HSE06 (partly with r2SCAN force constants) + T-matrix and Boltzmann transport run on cubic boron nitride [F-43m], zinc at the boron position, 1E20 defects/cc, defect charge -1, free-carrier scattering off (remark: the same calculation in r2SCAN missed its lab check on dopants that give free carriers; the defect's scattering is probably a little low) finished: lattice thermal conductivity κL at 300 K including only the force-constant perturbation of the defect = 545 W/(m·K)
PBEsol on r2SCAN+rVV10 geometries run on ferroelectric Pca2_1 Hf0.5Zr0.5O2(111) film sandwiched between Ru(0001) electrodes under short-circuit conditions, 6 cation planes thick, ordered alloy, hcp Ru strained to fit the film, abrupt single-domain model, polarization counted from cubic fluorite, with La in place of all the outermost cations and 1/2 O removed for each outermost cation at its top interface, polarized toward the top interface (remark: not checked against measurements) finished: top-interface CBO shift from the stoichiometric-interface value = 0.19 eV
optB88-vdW//rev-vdW-DF2 run on CH3N(CH2)CH3 on Cu(111) (remark: the same calculation in rev-vdW-DF2 missed its lab check) finished: reaction energy to form it from the gases CH4, NH3 and H2 = 2.66 eV
r2SCAN ΔSCF run on amorphous In-Ga-Zn oxide (In:Ga:Zn = 10:1:1), In atom (neighbours O at 2.10, 2.16, 2.17 and 2.36 Å; H at 1.85 Å; nearest metal Zn at 2.96 Å; 1.85 Å from the defect) at an O vacancy holding one H (charge -1; as H on metal; the missing O was bonded to 3 In and 1 Zn; nearest metals In at 1.7 Å, In at 2.0 Å, In at 2.3 Å, In at 3.5 Å and In at 3.9 Å) (remark: not checked against measurements; a learned potential made the glass; it may ionize in a larger cell; metals trap two of the electrons, and in HSE06 such forms are almost never as stable as charge +1; without the cell's charged background, about 0.2 eV higher per unit of positive charge) finished: ΔBE(In 3d) relative to the In mean in the defect-free film = 0.18 eV
transition-state theory on HSE06-D3(BJ)//r2SCAN+rVV10 run on a-SiO2 (4.1 OH/nm²), tetrakis(dimethylamido)hafnium adsorbed on a full inhibitor layer of acetic acid (bound by AcOH + OH* → C2H3O2* + H2O; 3.4 per nm²), surface cell area 1.45 nm² (remark: not checked against measurements; one patch of a glass that a learned potential made; the slab has a lower form; with estimated vibrations) finished: 150 °C rate constant for desorption as the intact molecule, as log10(k/s⁻¹) = 12.1
RPA+rSE@PBEsol//r2SCAN+rVV10 run on NH3 on clean Si(111)-(2×2) with adatoms and rest atoms, not dissociated, surface concentration 0.65E14 cm-2 (remark: this method missed its lab check) finished: electronic adsorption energy ΔE_ads, exothermic negative = -0.89 eV
RPBE on rescaled PBEsol geometries run on cubic molybdenum [Im-3m], step running along [0-11] that results from misorientation towards (100) on the (211) surface, one atomic layer in height, derived from (12 5 5) without reconstruction, steps separated by terraces of width 15.3 Å (remark: the same calculation in r2SCAN+rVV10 missed its lab check; depends on the convention for the terraces' area, here their perpendicular projection) finished: step formation energy E_step per unit cell along the step = 416 meV, E_step per unit length = 92.6 meV/Å
ωB97M-V//ωB97X-D3(BJ) run on gaseous CaO, name: calcium monoxide finished: E(cation, optimized) − E(cation, neutral geometry) = -0.21 eV, energy change on structural relaxation of the anion after vertical electron attachment = -0.07 eV
ωB97M-V//ωB97X-D3(BJ) run on gaseous InMe(PH3), name: methyl(phosphine)indium (remark: more diffuse functions might bind the anion more) finished: In 5p character of the excess-electron orbital in the relaxed anion = 89 %, H 1s character of the excess-electron orbital in the relaxed anion = 6 %, r_rms of the extra electron's orbital in the relaxed anion = 2.9 Å
r2SCAN + T-matrix and Boltzmann transport run on MgO [Fm-3m], Fe on Mg's site, charge +1, 5 unpaired electrons, no free-carrier scattering, 1e20 defects/cm³ (remark: this method missed its lab check on dopants that give free carriers; leaves out scattering by the defect's spin or reorientation) finished: average phonon-defect scattering rate at 2 THz due to the mass difference only = 0.18 ns⁻¹, average phonon-defect scattering rate at 3 THz due to the mass difference only = 1.2 ns⁻¹, average phonon-defect scattering rate at 4 THz due to the mass difference only = 6.1 ns⁻¹, average phonon-defect scattering rate at 6 THz due to the mass difference only = 120 ns⁻¹, average phonon-defect scattering rate at 8 THz due to the mass difference only = 43 ns⁻¹, average phonon-defect scattering rate at 12 THz due to the mass difference only = 17 ns⁻¹
LAK on r2SCAN geometries run on amorphous InGaZnO4 cooled from the melt at 270 K/ps, Zn atom (bonded to 4 O; 3.92 Å from the defect) at interstitial H (charge -1; as H on metal; nearest metals Zn at 1.6 Å, In at 1.9 Å, Zn at 2.9 Å, In at 3.1 Å and Ga at 3.2 Å) (remark: such values missed their lab check; a learned potential made the glass; usually not the lowest form at this charge) finished: nuclear quadrupole coupling constant C_Q of ⁶⁷Zn = 25.4 MHz
rev-vdW-DF2 run on bare Ru(0001) surface, ordered monolayer of the alkyne C14H26 (R-C≡CH → RCC* + ½ H2, R = dodecyl), packing density 4.54 molecules/nm², 2 per supercell (remark: not checked against measurements) finished: per-molecule reaction energy ΔEr (from the uncoated surface and gaseous reactant, ΔEr < 0 favorable) = -3.43 eV, reaction energy per unit area relative to the uncoated surface and gas-phase molecules (negative = favorable) = -15.6 eV/nm², substrate workfunction (WF) before SAM deposition = 5.34 eV